Computed values

MoS3 [Pnma], +2.4% biaxial strain in the (001) plane | hybrid DFT (HSE06) | computed electronic band gap 1.5 eV
Pb4S3Se3Sn2 [Cm], -1.5% biaxial strain in the (100) plane | hybrid DFT (HSE06) | computed electronic band gap 0.4 eV
Bi2SSr4 [I4/mmm] | DFT-PBEsol | elastic Debye temperature θ_D 195.6 K | hole effective mass m_h* harmonically averaged over directions 0.123 m₀
Cu2InSn [Pmc21] | MS1 (remark: doubtful: it includes the strain energy of another functional's geometry) | E_form 0.0 eV/atom
TlNbOBr4 [C2], +0.8% biaxial strain in the (010) plane | rev-vdW-DF2 | V/N 28 Å^3/atom
GeI2O2Sn [P4mm] | r2SCAN+rVV10 | E_form -1.0 eV/atom
Ge2La2N2PdPt [P-4m2], -1.6% uniaxial strain along [110] | DFT (r2SCAN) | lattice parameter a 3.986 Å | lattice parameter c 8.821 Å | ρ 8.920 g/cm³ | average distance from each atom to its closest neighbor 2.154 Å | shortest Ge nearest-neighbour distance 1.888 Å | longest Ge–neighbour distance in the first coordination sphere 1.888 Å
Cd3MgS6Zn2 [P3m1], -1% biaxial strain in the (11-20) plane | DFT (LDA) | hole effective mass m_h* harmonically averaged over directions 0.484 m₀
SrCa2PbTe4 [P2/m] | DFT-PBEsol | computed electronic band gap 1.9 eV
BFe [P-6m2], -0.75% uniaxial strain along [1-100] | r2SCAN+rVV10 | computed electronic band gap 0.0 eV; vs experiment: unstrained BFe (Pnma): band gap 0 eV (a metal, no gap)
CrHfN4Ti2 [Cmmm] | DFT-PBEsol | net magnetic moment μ 0.1 μ_B/atom
cubic CuF6Zr | rev-vdW-DF2 | E_form -2.9 eV/atom
In3Na [Pm-3m] | DFT-PBEsol | ρ 6.195 g/cm³ | average distance from each atom to its closest neighbor 3.266 Å | lattice parameter a 4.618 Å | mean bond length between the Na site and its 12 nearest neighbours 3.266 Å
La3Zn2Hg4 [C2/m] | DFT-PBEsol | Hg-site bond distance averaged over the first neighbor shell 3.097 Å
Ba2FeO6Pb [Fm-3m] | DFT (LDA) (remark: not the ground state) | net magnetic moment μ 0.3 μ_B/atom
AuCu2In8Ni [I4/mmm] | PET-OMat-S (machine-learned potential) | elastic stiffness coefficient c44 26.20 GPa | ν_H 0.313 | speed of sound (longitudinal, polycrystalline) 3.358 km s⁻¹ | polycrystalline transverse sound velocity 1.752 km s⁻¹ | elastic Debye temperature θ_D 208.3 K